{"compound": "Y2ScInN4", "space_group": "I-4m2", "system": "(001) biaxial strain, ε = +1.5%", "method": "PW91", "electron effective mass m* [m0]": 0.34}